Simulation summary

We ran HSE06 hybrid DFT on C6In3Zr4 in P63/mmc and found that its calculated band gap is 0.00 eV.
When BiInO8Ta2 in P-1 is calculated with HSE06 hybrid DFT, the calculated band gap is 4.47 eV.
When C3CrSi28 in I-43m is calculated with B3LYP, the calculated band gap is 1.08 eV.
When In17Al6SbO36 in P1 (start: r²SCAN) is calculated with GW (G₀W₀@r2SCAN), the calculated band gap is 1.86 eV.
When chalcopyrite copper gallium diselenide is calculated with r2SCAN+rVV10, the calculated band gap is 0.60 eV. In experiments on it, the band gap is 1.63 eV.
When spinel Lu2MgSe4 is calculated with HSE06 hybrid DFT, the calculated band gap is 2.29 eV.
We ran HSE06 hybrid DFT on CaAl2Se4 in Fddd and found that its calculated band gap is 3.84 eV.
We ran HSE06 hybrid DFT on CSi53 in F-43m and found that its calculated band gap is 0.89 eV.
We ran HSEsol on Mg4Zn12Te15Se in Cm and found that its calculated band gap is 2.30 eV.
When LaSe3Y in Cmcm is calculated with r2SCAN meta-GGA, the calculated band gap is 0.87 eV.
When Ag4AlIr3(SO4)8 in C2/m is calculated with HSE06 hybrid DFT, the calculated band gap is 3.67 eV.
When MgNaO6WY in Pc is calculated with an optimally tuned hybrid with spin-orbit coupling, the calculated band gap is 5.42 eV.
When Al2SiTe in I-42d is calculated with HSE06 hybrid DFT, the calculated band gap is 1.57 eV.
When Te2Zr3 in I4/mmm is calculated with HSE06 hybrid DFT, the calculated band gap is 0.00 eV.
When CuErO8W2 in P2/c is calculated with HSE06 hybrid DFT (remark: 4f levels left out), the calculated band gap is 2.06 eV.
When C6H4B2N2SeCl6 in C2/c is calculated with DD-RSH-CAM with spin-orbit coupling, the calculated band gap is 3.83 eV.